DFT results

| compound | case | theory | remark | result |
|---|---|---|---|---|
| free pair of neutral boron and strontium atoms | different orbitals for different spins, lowest state found | scalar-relativistic r²SCAN | - | net number of unpaired spins (1.5 Å apart) 1; net number of unpaired spins (1.6 Å apart) 1; net number of unpaired spins (1.8 Å apart) 3; net number of unpaired spins (2 Å apart) 3; net number of unpaired spins (2.2 Å apart) 3 |
| Mo(acac)2 → Mo(acac) + acac (all species adsorbed on Mo(110)) | acac: acetylacetonate | harmonic transition-state theory on r²SCAN+rVV10//rev-vdW-DF2 | the same calculation in rev-vdW-DF2 missed its lab check on barriers; only an estimate, as no saddle converged | log10 of the forward rate constant in s⁻¹ (200 °C) -8.2; log10 of the forward rate constant in s⁻¹ (300 °C) -4.4; log10 of the forward rate constant in s⁻¹ (400 °C) -1.7; log10 of the backward rate constant in s⁻¹ (300 °C, per site at unit coverages) -0.9 |
| alpha-gallium nitride | (Li(i)–Li(Ga)) defect complex, charge -1, Cs symmetry, local vibrational mode: the 2nd highest of 9 found about its light atoms, mainly a stretch of N-Li | HSE06 at r²SCAN's lattice | further local modes may be missing; may lie within the host's longitudinal optical band | harmonic wavenumber 774 cm-1 |
| amorphous indium gallium zinc oxide with an atomic ratio of In:Ga:Zn = 2:1:3 | In atom (neighbours O at 2.09, 2.13, 2.19, 2.22, 2.33 and 2.36 Å; nearest metal Ga at 3.24 Å), defect-free, melt-quenched sample 1 | r²SCAN ΔSCF | not checked against measurements; a learned potential made the glass | core-level In 3d binding-energy shift (relative to its element's mean in the defect-free film) 0.08 eV |